Relaxed structures from a DFT study of a Si dangling bond (backed by two Si and one Ge, a centre of the Pb family) near the interface of SiO2 on Si0.75Ge0.25(001) strained to Si

They can include metastable forms and reference structures, such as a clean host or a free molecule. Learned potentials proposed many of the starting structures, and made any amorphous part.

A reaction's end (FGe20H7O70Si113), relaxed in r2SCAN:
211
Lattice="10.8886 0 0 0 10.8886 0 0.5327 0.1803 30.2467" pbc="T T T"
O 2.821 8.196 0.149
O 8.333 2.709 0.242
Si 4.41 4.115 0.634
Si 1.663 7.101 0.591
Si 3.942 9.318 0.624
Si 1.288 1.279 0.707
Si 9.148 9.102 0.741
Si 7.255 1.566 0.754
Si 9.449 3.776 0.832
Si 7.458 7.376 0.751
Si 2.817 5.414 1.841
Si 5.587 8.201 1.935
Si 2.833 0.04 1.965
Si 5.69 2.77 2.049
Si 8.328 5.523 1.96
Si 0.102 8.203 1.96
Si 8.295 10.849 2.087
Si 0.051 2.604 2.174
Si 4.221 1.404 3.319
Si 1.505 4.07 3.311
Si 4.209 6.774 3.251
Si 1.475 9.554 3.337
Si 7.006 4.151 3.391
Si 9.705 6.806 3.368
Si 6.856 9.55 3.399
Si 9.615 1.275 3.513
Si 2.875 8.171 4.645
Si 2.88 2.76 4.703
Ge 5.538 5.446 4.736
Si 8.301 8.187 4.702
Si 8.316 2.755 4.773
Ge 0.144 5.41 4.752
Ge 0.128 10.82 4.833
Ge 5.513 10.91 4.78
Ge 1.522 1.397 6.141
Si 4.194 4.079 6.148
Ge 1.54 6.834 6.121
Ge 6.948 6.841 6.136
Si 4.159 9.499 6.13
Ge 6.934 1.41 6.168
Si 9.666 4.059 6.171
Si 9.613 9.477 6.183
Si 5.55 2.756 7.541
Si 2.872 5.447 7.533
Si 8.306 5.43 7.511
Si 5.547 8.194 7.52
Si 11.007 8.152 7.522
Si 2.847 10.872 7.518
Si 8.296 10.887 7.538
Si 11.018 2.727 7.55
Si 4.184 1.378 8.858
Si 9.641 1.371 8.909
Si 1.515 4.072 8.888
Si 6.951 4.084 8.889
Si 4.208 6.83 8.903
Si 9.654 6.79 8.872
Si 1.482 9.514 8.876
Si 6.919 9.536 8.886
Si 8.299 8.161 10.21
Si 2.883 2.736 10.259
Si 8.3 2.748 10.284
Ge 5.574 5.435 10.283
Ge 11.004 5.406 10.266
Si 2.852 8.2 10.267
Ge 5.521 10.908 10.258
Ge 11.002 10.861 10.283
Si 9.604 9.474 11.63
Ge 1.535 1.372 11.673
Ge 6.881 1.42 11.688
Si 4.217 4.063 11.684
Si 9.655 4.066 11.698
Ge 1.513 6.798 11.669
Ge 6.978 6.83 11.686
Si 4.166 9.566 11.676
Si 11.037 2.718 13.04
Si 10.942 8.116 13.008
Si 5.555 8.23 12.988
Si 8.221 10.825 12.952
Si 2.906 5.424 13.055
Si 8.335 5.435 13.092
Si 2.863 10.908 13.129
Si 5.532 2.782 13.16
Si 9.591 1.287 14.224
Si 1.426 9.445 14.321
Si 1.553 4.055 14.404
Si 4.273 6.864 14.357
Si 6.899 9.521 14.397
Si 6.973 4.138 14.498
Si 9.649 6.807 14.492
Si 4.181 1.418 14.566
Si 10.883 10.771 15.57
Si 8.377 2.657 15.687
Si 2.807 8.134 15.68
Ge 11.091 5.418 15.81
Ge 5.767 5.736 15.85
Si 8.274 8.223 15.798
Ge 5.617 10.912 15.872
Si 3.013 2.973 15.952
O 0.995 0.986 16.249
Si 10.048 3.651 16.987
Si 4.022 9.572 17.03
Si 7.306 1.174 17.142
Si 4.198 4.602 17.091
Si 1.807 6.577 17.13
Si 9.418 9.769 17.084
O 2.287 2.654 17.449
Si 0.777 2.045 17.452
Ge 6.922 7.206 17.493
F 2.966 10.651 17.648
O 8.376 10.921 17.648
O 3.023 5.614 17.657
H 9.579 4.039 18.327
O 6.795 2.026 18.436
O 4.993 3.979 18.368
O 1.089 7.218 18.442
O 9.998 8.984 18.403
Si 5.329 8.582 18.664
O 11.197 1.216 18.768
Si 6.301 3.409 19.117
O 7.514 4.493 19.165
O 9.569 6.436 19.177
Si 10.615 7.687 19.165
Si 7.987 6.047 19.382
H 2.579 10.135 19.366
O 5.926 9.887 19.481
O 4.875 7.491 19.806
O 2.928 9.595 20.085
Si 10.881 1.294 20.351
O 5.834 3.084 20.614
O 9.293 1.244 20.71
O 10.987 8.168 20.663
O 0.651 2.661 20.869
H 2.744 10.125 20.867
O 7.748 6.346 20.975
Si 5.621 10.424 20.987
O 0.638 10.841 21.014
O 4.6 0.787 21.104
O 3.242 2.988 21.249
Si 4.608 7.67 21.402
Si 4.698 2.358 21.496
O 1.592 5.01 21.617
Si 10.876 9.47 21.611
O 7.008 10.988 21.573
Si 8.564 0.314 21.838
Si 1.764 3.39 21.781
O 3.079 7.284 21.752
O 9.298 9.758 21.849
O 5.035 9.178 21.85
O 5.531 6.647 22.247
Si 7.04 6.112 22.42
Si 2.34 6.098 22.555
O 7.032 4.549 22.876
O 5.194 2.575 23.024
O 0.747 9.193 23
O 8.738 1.011 23.278
O 1.478 2.863 23.279
O 3.454 5.239 23.356
O 7.748 6.974 23.597
O 1.341 6.725 23.653
Si 6.217 3.528 23.847
H 1.949 3.248 24.026
Si 0.671 8.094 24.182
O 10.038 7.772 24.537
Si 8.088 1.221 24.735
O 7.194 2.571 24.706
O 5.365 4.418 24.899
Si 3.922 5.132 24.888
Si 8.596 7.228 24.949
O 7.194 10.802 25.134
O 1.406 8.669 25.481
O 2.77 4.194 25.551
O 4.017 6.591 25.562
O 9.318 1.44 25.761
O 8.732 5.818 25.752
O 7.947 8.366 25.912
O 5.431 8.839 25.941
Si 6.879 9.563 26.143
H 2.852 10.642 26.12
O 0.757 2.697 26.383
Si 4.535 7.676 26.649
Si 2.159 9.47 26.665
Si 2.033 3.573 26.846
Si 10.156 2.245 26.876
O 9.358 3.619 27.224
Si 8.966 5.196 27.228
O 3.25 8.425 27.296
O 3.102 2.623 27.594
O 6.922 10.197 27.641
O 5.271 4.165 27.651
O 1.621 4.802 27.802
O 5.396 6.846 27.754
O 1.082 9.971 27.768
O 10.171 6.042 27.937
O 5.366 1.459 27.965
O 10.353 1.207 28.112
O 7.593 5.364 28.056
Si 4.561 2.829 28.253
Si 6.011 5.456 28.325
Si 6.153 0.246 28.712
Si 0.578 5.545 28.784
Si 11.023 10.78 28.798
O 9.915 9.759 29.409
O 1.382 6.748 29.504
O 5.104 10.207 29.531
H 7.708 7.325 29.563
O 7.222 0.949 29.692
O 4.425 3.12 29.843
O 10.928 4.464 29.849
O 5.757 5.378 29.932
H 2.343 2.413 29.974
O 0.971 0.344 30.101

A reaction's end (FGe20H7O70Si113), relaxed in r2SCAN:
211
Lattice="10.8886 0 0 0 10.8886 0 0.5327 0.1803 30.2467" pbc="T T T"
O 2.82 8.197 0.149
O 8.333 2.709 0.242
Si 4.409 4.112 0.637
Si 1.664 7.101 0.593
Si 3.942 9.319 0.625
Si 1.288 1.279 0.707
Si 9.149 9.101 0.744
Si 7.255 1.565 0.756
Si 9.449 3.776 0.834
Si 7.458 7.377 0.753
Si 2.817 5.414 1.842
Si 5.586 8.203 1.936
Si 2.834 0.041 1.966
Si 8.328 5.524 1.96
Si 0.102 8.203 1.962
Si 5.691 2.769 2.05
Si 8.296 10.85 2.088
Si 0.051 2.604 2.175
Si 4.22 1.406 3.32
Si 1.504 4.072 3.312
Si 4.208 6.777 3.253
Si 1.475 9.556 3.337
Si 7.006 4.153 3.392
Si 9.705 6.807 3.37
Si 6.856 9.552 3.4
Si 9.615 1.277 3.515
Si 2.875 8.175 4.647
Si 2.88 2.764 4.703
Ge 5.538 5.449 4.737
Si 8.301 8.19 4.702
Si 8.315 2.759 4.774
Ge 0.144 5.413 4.753
Ge 0.128 10.823 4.835
Ge 5.514 10.913 4.782
Ge 1.521 1.401 6.143
Si 4.193 4.083 6.149
Ge 1.539 6.838 6.122
Ge 6.947 6.845 6.137
Si 4.158 9.504 6.132
Ge 6.933 1.414 6.169
Si 9.665 4.064 6.172
Si 9.613 9.481 6.184
Si 5.55 2.761 7.541
Si 8.306 5.435 7.512
Si 2.872 5.452 7.533
Si 5.547 8.199 7.52
Si 11.007 8.158 7.524
Si 2.847 10.879 7.52
Si 8.296 10.892 7.539
Si 11.018 2.733 7.551
Si 4.183 1.387 8.862
Si 9.64 1.377 8.909
Si 1.514 4.079 8.889
Si 6.95 4.089 8.89
Si 4.207 6.836 8.903
Si 9.652 6.797 8.873
Si 1.482 9.521 8.875
Si 6.918 9.542 8.887
Si 8.297 8.169 10.212
Si 2.883 2.748 10.264
Si 8.299 2.754 10.284
Ge 5.574 5.442 10.282
Ge 11.004 5.414 10.267
Si 2.852 8.208 10.267
Ge 5.521 10.916 10.259
Ge 11.004 10.869 10.282
Si 9.605 9.484 11.628
Ge 1.535 1.381 11.674
Ge 6.88 1.428 11.689
Si 4.216 4.078 11.689
Si 9.654 4.073 11.697
Ge 1.513 6.807 11.669
Ge 6.975 6.837 11.687
Si 4.164 9.575 11.678
Si 11.037 2.728 13.039
Si 10.942 8.126 13.006
Si 5.552 8.238 12.99
Si 8.224 10.834 12.951
Si 2.909 5.446 13.064
Si 8.333 5.442 13.09
Si 2.863 10.918 13.131
Si 5.528 2.791 13.16
Si 9.589 1.299 14.223
Si 1.423 9.456 14.322
Si 1.556 4.065 14.399
Si 4.265 6.895 14.377
Si 6.902 9.527 14.393
Si 6.968 4.149 14.495
Si 9.649 6.815 14.486
Si 4.185 1.424 14.569
Si 10.882 10.782 15.569
Si 8.371 2.667 15.683
Si 2.805 8.179 15.71
Ge 11.09 5.427 15.803
Ge 5.765 5.747 15.849
Si 8.273 8.226 15.794
Ge 5.619 10.908 15.866
Si 3.013 2.984 15.95
O 1 0.991 16.248
Si 10.043 3.663 16.976
Si 7.301 1.176 17.13
Si 4.197 4.612 17.089
Si 1.806 6.588 17.12
Si 4.011 9.626 17.076
Si 9.413 9.775 17.077
Si 0.772 2.058 17.44
O 2.274 2.683 17.443
Ge 6.922 7.208 17.494
O 8.373 10.925 17.646
O 3.024 5.629 17.652
F 3.062 10.791 17.662
H 9.579 4.052 18.318
O 6.787 2.027 18.424
O 4.986 3.988 18.369
O 9.986 8.979 18.399
O 1.084 7.204 18.451
Si 5.325 8.582 18.662
O 11.179 1.236 18.755
Si 6.291 3.404 19.114
O 7.506 4.487 19.174
O 9.559 6.435 19.199
Si 10.6 7.681 19.154
Si 7.972 6.042 19.385
O 5.913 9.883 19.493
O 4.899 7.479 19.814
O 2.912 9.34 19.868
H 2.318 8.6 20.035
H 2.386 10.136 20.006
Si 10.879 1.291 20.337
O 5.82 3.064 20.606
O 11.039 8.178 20.64
O 9.296 1.238 20.713
O 0.647 2.648 20.879
O 7.734 6.343 20.978
Si 5.611 10.419 20.997
O 0.652 10.818 20.961
O 4.572 0.766 21.086
O 3.235 2.984 21.252
Si 4.626 7.664 21.409
Si 4.684 2.336 21.487
O 1.583 5.001 21.624
Si 10.87 9.474 21.6
O 6.996 11 21.578
O 3.084 7.26 21.718
Si 8.557 0.306 21.829
Si 1.759 3.38 21.789
O 9.288 9.745 21.805
O 5.049 9.166 21.864
O 5.528 6.638 22.269
Si 7.038 6.099 22.427
Si 2.342 6.089 22.552
O 7.026 4.533 22.871
O 5.191 2.548 23.012
O 0.717 9.202 22.999
O 8.756 0.974 23.28
O 1.473 2.858 23.288
O 3.455 5.237 23.357
O 1.352 6.744 23.64
O 7.757 6.956 23.6
Si 6.212 3.503 23.835
H 1.946 3.243 24.034
Si 0.669 8.101 24.181
O 10.043 7.758 24.548
Si 8.095 1.204 24.731
O 7.199 2.55 24.686
O 5.36 4.389 24.892
Si 3.925 5.119 24.888
Si 8.599 7.214 24.955
O 7.2 10.787 25.136
O 1.41 8.685 25.471
O 2.765 4.191 25.55
O 4.032 6.577 25.562
O 9.321 1.435 25.758
O 8.732 5.804 25.755
O 7.947 8.352 25.916
O 5.433 8.832 25.944
Si 6.882 9.552 26.147
H 2.866 10.641 26.137
O 0.757 2.693 26.387
Si 4.538 7.667 26.65
Si 2.164 9.468 26.667
Si 2.034 3.569 26.849
Si 10.157 2.237 26.877
O 9.357 3.609 27.229
Si 8.968 5.187 27.234
O 3.247 8.409 27.29
O 3.107 2.618 27.591
O 6.925 10.191 27.643
O 5.275 4.163 27.652
O 1.626 4.797 27.806
O 5.401 6.842 27.758
O 1.085 9.962 27.77
O 10.176 6.035 27.936
O 5.372 1.456 27.964
O 10.354 1.198 28.111
O 7.596 5.359 28.062
Si 4.564 2.825 28.254
Si 6.014 5.452 28.329
Si 6.155 0.243 28.714
Si 0.582 5.541 28.787
Si 11.026 10.773 28.8
O 9.918 9.754 29.411
O 1.383 6.747 29.505
O 5.104 10.206 29.53
H 7.708 7.327 29.564
O 7.224 0.946 29.693
O 4.426 3.118 29.843
O 10.929 4.461 29.851
O 5.758 5.374 29.935
H 2.34 2.414 29.973
O 0.974 0.341 30.101

A reaction's end (FGe20H7O70Si113), relaxed in r2SCAN:
211
Lattice="10.8886 0 0 0 10.8886 0 0.5327 0.1803 30.2467" pbc="T T T"
O 8.336 2.714 0.248
O 2.823 8.2 0.155
Si 4.419 4.116 0.639
Si 1.666 7.103 0.595
Si 3.942 9.323 0.632
Si 1.292 1.285 0.713
Si 9.152 9.108 0.741
Si 7.258 1.571 0.764
Si 9.454 3.781 0.834
Si 7.463 7.381 0.752
Si 2.823 5.416 1.841
Si 5.591 8.205 1.936
Si 2.834 0.043 1.972
Si 8.332 5.528 1.96
Si 0.104 8.206 1.963
Si 5.694 2.773 2.057
Si 8.3 10.852 2.091
Si 0.055 2.609 2.178
Si 4.224 1.406 3.324
Si 1.511 4.073 3.313
Si 4.213 6.777 3.252
Si 1.477 9.556 3.34
Si 7.012 4.156 3.394
Si 9.709 6.809 3.371
Si 6.86 9.552 3.402
Si 9.62 1.278 3.516
Si 2.879 8.172 4.645
Si 2.884 2.763 4.707
Ge 5.542 5.45 4.738
Si 8.305 8.189 4.705
Si 8.319 2.758 4.774
Ge 0.148 5.413 4.753
Ge 0.131 10.822 4.837
Ge 5.517 10.911 4.784
Ge 1.526 1.398 6.145
Ge 1.544 6.836 6.121
Ge 6.952 6.842 6.14
Si 4.161 9.499 6.131
Ge 6.939 1.412 6.168
Si 4.199 4.081 6.15
Si 9.67 4.06 6.171
Si 9.616 9.479 6.185
Si 5.556 2.758 7.541
Si 2.875 5.449 7.533
Si 8.31 5.428 7.512
Si 5.549 8.194 7.521
Si 11.012 8.154 7.522
Si 2.852 10.873 7.52
Si 8.298 10.888 7.539
Si 11.018 2.727 7.551
Si 4.194 1.378 8.858
Si 9.641 1.372 8.912
Si 1.516 4.072 8.883
Si 6.956 4.083 8.893
Si 4.21 6.831 8.905
Si 9.659 6.79 8.869
Si 1.484 9.517 8.877
Si 6.92 9.537 8.886
Si 2.884 2.733 10.249
Si 8.3 8.16 10.203
Si 8.301 2.745 10.292
Ge 5.577 5.435 10.284
Ge 11.008 5.406 10.262
Si 2.855 8.206 10.267
Ge 5.53 10.911 10.264
Ge 11.001 10.86 10.286
Si 9.598 9.47 11.629
Ge 1.544 1.37 11.668
Ge 6.89 1.414 11.708
Si 4.214 4.056 11.673
Si 9.662 4.066 11.696
Ge 1.515 6.801 11.663
Ge 6.982 6.834 11.682
Si 4.17 9.571 11.679
Si 11.059 2.727 13.032
Si 2.917 5.431 13.039
Si 10.934 8.109 13
Si 5.568 8.242 12.986
Si 8.233 10.814 12.978
Si 8.335 5.432 13.083
Si 2.864 10.91 13.136
Si 5.509 2.771 13.16
Si 9.626 1.292 14.22
Si 4.285 6.869 14.34
Si 1.421 9.437 14.31
Si 1.573 4.07 14.394
Si 6.882 9.529 14.43
Si 6.953 4.136 14.468
Si 9.644 6.803 14.489
Si 4.168 1.414 14.595
Si 8.332 2.627 15.63
Si 10.871 10.739 15.579
Si 2.801 8.112 15.659
Ge 11.087 5.41 15.797
Ge 5.764 5.73 15.834
Si 8.255 8.198 15.806
Ge 5.57 10.893 15.927
Si 3.009 2.998 15.975
O 1.032 0.846 16.39
Si 9.975 3.647 16.91
Si 7.299 1.167 17.138
Si 4.229 4.606 17.12
Si 1.812 6.558 17.116
Si 3.967 9.514 17.081
Si 9.395 9.738 17.084
Si 0.688 2.065 17.438
O 2.172 2.721 17.413
H 2.152 10.849 17.371
Ge 6.944 7.155 17.517
O 8.366 10.903 17.634
O 3.036 5.613 17.658
O 2.873 10.474 17.919
H 9.53 4.023 18.263
O 6.93 2.097 18.415
O 5.098 4.098 18.393
O 1.107 7.224 18.42
O 9.998 8.973 18.406
H 3.659 0.799 18.452
F 4.306 1.499 18.589
Si 5.341 8.535 18.652
O 11.126 1.288 18.78
Si 6.349 3.413 19.146
O 9.605 6.431 19.207
Si 10.644 7.686 19.166
O 7.572 4.487 19.289
Si 8.027 6.043 19.43
O 5.859 9.856 19.499
O 4.767 7.491 19.787
Si 10.887 1.266 20.374
O 5.846 3.013 20.61
O 9.303 1.188 20.745
O 11.065 8.159 20.652
O 0.644 2.621 20.933
O 7.773 6.416 21.006
Si 5.615 10.376 21.026
O 0.691 10.802 20.955
O 4.61 0.728 21.214
O 3.249 2.961 21.25
Si 4.567 7.619 21.396
Si 4.698 2.318 21.5
O 1.577 4.963 21.649
Si 10.948 9.458 21.609
O 7.039 10.854 21.591
O 3.032 7.25 21.736
Si 1.779 3.345 21.814
O 4.964 9.128 21.837
Si 8.586 0.244 21.863
O 9.368 9.715 21.878
O 5.508 6.595 22.206
Si 7.033 6.12 22.426
Si 2.313 6.068 22.571
O 7.053 4.552 22.861
O 5.196 2.591 23.023
O 0.81 9.179 23.005
O 8.731 0.961 23.295
O 1.53 2.822 23.321
O 3.452 5.242 23.369
O 7.673 6.991 23.633
O 1.318 6.699 23.669
Si 6.229 3.535 23.834
H 2.022 3.208 24.052
Si 0.659 8.082 24.179
O 10.003 7.79 24.466
Si 8.087 1.219 24.744
O 7.21 2.578 24.692
O 5.389 4.437 24.889
Si 3.937 5.134 24.894
Si 8.582 7.245 24.946
O 7.179 10.816 25.165
O 1.35 8.623 25.517
O 2.799 4.187 25.567
O 4.025 6.595 25.567
O 8.75 5.838 25.748
O 9.32 1.446 25.765
O 7.961 8.382 25.929
O 5.438 8.841 25.959
H 2.818 10.613 26.066
Si 6.881 9.569 26.165
O 0.763 2.704 26.388
Si 4.533 7.68 26.658
Si 2.137 9.456 26.657
Si 10.16 2.254 26.877
Si 2.041 3.575 26.854
O 9.363 3.631 27.219
Si 8.971 5.208 27.223
O 3.243 8.429 27.292
O 3.1 2.622 27.612
O 5.27 4.167 27.654
O 6.927 10.193 27.666
O 1.624 4.809 27.802
O 5.386 6.848 27.769
O 1.087 9.985 27.772
O 10.173 6.05 27.945
O 5.372 1.461 27.966
O 7.592 5.375 28.042
O 10.354 1.219 28.117
Si 4.564 2.829 28.259
Si 6.012 5.459 28.326
Si 6.153 0.251 28.724
Si 0.581 5.549 28.786
Si 11.026 10.791 28.801
O 9.919 9.768 29.412
O 1.385 6.752 29.508
O 5.099 10.218 29.541
H 7.712 7.327 29.563
O 7.22 0.957 29.704
O 4.436 3.119 29.85
O 10.933 4.465 29.851
O 5.771 5.374 29.935
H 2.352 2.422 29.985
O 0.973 0.354 30.105

A reaction's end (FGe20H7O70Si113), relaxed in HSE06:
211
Lattice="10.8886 0 0 0 10.8886 0 0.5327 0.1803 30.2467" pbc="T T T"
O 2.828 8.197 0.175
O 8.33 2.719 0.27
Si 4.428 4.127 0.641
Si 1.673 7.1 0.609
Si 3.947 9.319 0.647
Si 1.297 1.278 0.719
Si 7.257 1.572 0.774
Si 7.471 7.384 0.775
Si 9.162 9.113 0.754
Si 9.45 3.782 0.852
Si 2.833 5.421 1.853
Si 5.594 8.204 1.95
Si 2.829 0.035 1.983
Si 8.33 5.528 1.98
Si 0.106 8.203 1.972
Si 5.69 2.773 2.061
Si 8.298 10.853 2.099
Si 0.055 2.603 2.181
Si 4.216 1.408 3.326
Si 1.512 4.072 3.312
Si 4.213 6.781 3.263
Si 1.475 9.552 3.349
Si 7.005 4.155 3.401
Si 9.706 6.812 3.379
Si 6.859 9.555 3.408
Si 9.616 1.281 3.521
Si 2.879 2.765 4.707
Ge 5.536 5.45 4.743
Si 2.876 8.173 4.651
Si 8.301 8.192 4.707
Si 8.314 2.76 4.775
Ge 0.147 5.41 4.753
Ge 0.124 10.821 4.839
Ge 5.51 10.914 4.785
Ge 1.516 1.402 6.144
Ge 1.538 6.837 6.123
Ge 6.945 6.846 6.14
Si 4.152 9.502 6.133
Ge 6.931 1.415 6.169
Si 4.189 4.083 6.152
Si 9.662 4.063 6.17
Si 9.607 9.481 6.188
Si 11.007 2.73 7.549
Si 5.545 2.761 7.539
Si 2.867 5.45 7.533
Si 8.301 5.43 7.509
Si 5.538 8.198 7.519
Si 11.001 8.155 7.519
Si 2.838 10.874 7.517
Si 8.289 10.89 7.537
Si 4.178 1.381 8.848
Si 9.627 1.377 8.906
Si 1.506 4.074 8.878
Si 6.943 4.088 8.886
Si 4.197 6.837 8.9
Si 9.646 6.793 8.863
Si 1.468 9.52 8.873
Si 6.91 9.54 8.88
Si 2.871 2.734 10.239
Si 8.288 8.163 10.194
Si 8.285 2.75 10.28
Ge 5.563 5.441 10.277
Ge 10.996 5.41 10.255
Si 2.841 8.211 10.258
Ge 5.513 10.915 10.251
Ge 10.98 10.862 10.281
Si 9.571 9.475 11.626
Ge 1.526 1.373 11.656
Ge 6.867 1.423 11.691
Si 4.198 4.058 11.662
Si 9.643 4.07 11.683
Ge 1.498 6.811 11.655
Ge 6.968 6.842 11.674
Si 4.152 9.577 11.667
Si 11.024 2.717 13.014
Si 2.896 5.43 13.022
Si 10.918 8.124 12.993
Si 5.546 8.248 12.973
Si 8.186 10.812 12.965
Si 5.499 2.782 13.148
Si 8.32 5.438 13.069
Si 2.848 10.913 13.12
Si 9.591 1.274 14.196
Si 4.271 6.862 14.316
Si 1.411 9.446 14.302
Si 1.526 4.079 14.36
Si 6.831 9.543 14.433
Si 6.95 4.138 14.457
Si 9.618 6.819 14.469
Si 4.145 1.428 14.569
Si 8.331 2.627 15.615
Si 2.791 8.104 15.627
Si 10.877 10.768 15.563
Ge 11.054 5.415 15.771
Ge 5.774 5.753 15.814
Si 8.243 8.231 15.782
Si 2.98 3.023 15.909
Ge 5.514 10.921 15.947
O 0.993 0.97 16.258
Si 9.97 3.652 16.909
Si 7.283 1.177 17.124
Si 4.213 4.627 17.066
Si 1.791 6.559 17.077
Si 3.925 9.495 17.08
Si 9.399 9.764 17.064
Si 0.698 2.069 17.406
O 2.19 2.739 17.391
Ge 6.941 7.185 17.502
O 3.018 5.62 17.616
O 8.351 10.912 17.608
F 2.738 10.273 17.863
H 9.489 4.052 18.24
O 5.051 4.067 18.34
H 3.414 1.993 18.391
O 6.917 2.105 18.4
O 1.08 7.223 18.377
O 9.971 8.968 18.379
O 4.178 1.502 18.721
Si 5.324 8.541 18.653
O 11.159 1.287 18.752
H 3.791 0.737 19.144
Si 6.307 3.413 19.115
Si 10.627 7.689 19.134
O 7.516 4.507 19.238
O 9.588 6.435 19.19
Si 8.011 6.045 19.412
O 5.823 9.866 19.504
O 4.784 7.492 19.797
Si 10.917 1.261 20.345
O 5.835 3.044 20.599
O 11.069 8.168 20.611
O 9.34 1.185 20.739
O 0.675 2.612 20.909
O 0.724 10.797 20.921
O 7.781 6.389 20.997
Si 5.647 10.359 21.046
O 4.654 0.716 21.257
O 3.255 2.933 21.289
Si 4.593 7.609 21.406
Si 4.72 2.318 21.501
Si 10.979 9.456 21.579
O 7.085 10.823 21.564
O 1.599 4.952 21.657
O 3.061 7.236 21.742
Si 1.783 3.335 21.823
Si 8.622 0.243 21.855
O 4.994 9.115 21.854
O 9.41 9.724 21.876
O 5.539 6.593 22.216
Si 7.062 6.114 22.428
Si 2.33 6.062 22.576
O 7.074 4.556 22.884
O 5.232 2.589 23.016
O 0.844 9.167 22.967
O 8.73 0.961 23.287
O 1.497 2.818 23.322
O 3.461 5.239 23.381
O 7.723 6.989 23.619
O 1.33 6.702 23.661
Si 6.246 3.533 23.842
H 1.967 3.209 24.063
Si 0.685 8.093 24.161
O 10.033 7.813 24.472
Si 8.101 1.22 24.741
O 7.225 2.576 24.696
O 5.388 4.416 24.895
Si 3.946 5.128 24.904
Si 8.613 7.258 24.942
O 7.196 10.822 25.175
O 1.387 8.656 25.481
O 2.796 4.2 25.579
O 4.052 6.588 25.568
O 9.341 1.454 25.747
O 8.784 5.859 25.752
O 7.977 8.394 25.914
O 5.457 8.834 25.967
H 2.838 10.634 26.095
Si 6.895 9.573 26.169
O 0.777 2.703 26.396
Si 4.547 7.675 26.659
Si 2.151 9.463 26.652
Si 10.171 2.254 26.869
Si 2.049 3.578 26.866
O 9.377 3.633 27.206
Si 8.989 5.212 27.221
O 3.252 8.425 27.277
O 3.116 2.63 27.615
O 5.296 4.159 27.663
O 6.925 10.197 27.669
O 1.625 4.796 27.824
O 5.39 6.84 27.773
O 1.084 9.969 27.761
O 5.37 1.459 27.993
O 7.605 5.381 28.03
O 10.186 6.043 27.955
O 10.357 1.206 28.097
Si 4.574 2.834 28.27
Si 6.028 5.456 28.328
Si 6.158 0.248 28.738
Si 0.587 5.542 28.805
Si 11.034 10.787 28.792
O 9.935 9.772 29.427
O 1.396 6.738 29.527
H 7.724 7.321 29.589
O 5.115 10.214 29.563
O 7.224 0.956 29.715
O 4.431 3.14 29.853
O 10.926 4.473 29.873
O 5.79 5.372 29.936
H 2.387 2.422 30.018
O 0.992 0.367 30.079
